| crystal | symmetry | case | theory | result | experiment |
|---|---|---|---|---|---|
| In3GaAsSb3 | Cm | -0.75% uniaxial strain along [100] | GGA-PBEsol | maximum distance from In to its first-shell neighbors 2.817 angstrom; strain averaged over the two transverse directions 0.179 % | - |
| Mg2CdZn3O6 | Cm | - | GGA-PBEsol | electron effective mass 0.19 mₑ | - |
| Li2PbPSb | P4mm | on the lattice of Li2PbPAs | GGA-PBEsol | mean nearest-neighbor separation 2.605 angstrom; average of the 5 shortest interatomic distances from the Sb site 2.733 angstrom | - |
| TiAl3N4 | Pm | - | MACE-MPA-0 (machine-learned potential) | frequency of the lowest Γ-point optical mode (negative values denote imaginary frequencies) 175.4 cm^-1 | - |
| Hf2Ta3Nb2C7 | I4mm | -1% biaxial strain in the (001) plane | MACE-MPA-0 (machine-learned potential) | volume per atom 11.4 Å3/atom | - |
| Sr2Mg2MnF10 | C2/m | - | r²SCAN | magnetization M 0.00 μB per atom | - |
| LiNbO3-type ZnTiO3 | R3c | - | GGA-PBEsol | calculated VBM–CBM gap 2.89 eV | ZnTiO3 (R-3): band gap = 3.06 eV |
| PdCrO2 | C2/m | -1.5% biaxial strain in the (001) plane | GGA-PBE | volume per atom 11.1 Å3/atom | - |
| Mo2SeTe3 | P3m1 | -1.2% biaxial strain in the (0001) plane | HSE06@PBE | calculated minimum vertical band gap 1.490 eV | - |
| BSb | F-43m | - | GW (G0W0 from PBE) | calculated minimum vertical band gap 3.090 eV | - |
| VPtNi | Imm2 | - | GGA-PBE | volume per atom 13.1 Å3/atom | - |
| Ba2H3NO6 | P-62m | +2% uniaxial strain along [0001], other dimensions held | PET-MAD-S 1.6 (machine-learned potential) | strain-induced change in total energy 1.497 meV/atom; uniaxial stress (+ tensile, − compressive) 1.796 GPa | - |
| Hf4Zr4C3N5 | Cm | +1.8% shear strain between [100] and [010] | GGA-PBEsol | mean nearest-neighbor separation 2.255 angstrom; minimum first-shell distance around C 2.246 angstrom; maximum distance from C to its first-shell neighbors 2.331 angstrom | - |
| Au2ZnSiS4 | I-42m | - | PET-MAD-S 1.6 (machine-learned potential) | frequency of the lowest Γ-point optical mode (negative values denote imaginary frequencies) -70.36 cm^-1 | - |
| Li4CuCoO4 | P2/m | - | GGA-PBE | max. atomic spin moment m_s 0.978 Bohr magnetons | - |
| RbKCu2O4 | Amm2 | -1.6% biaxial strain in the (001) plane | GGA-PBEsol | volume per atom 18.0 Å3/atom | - |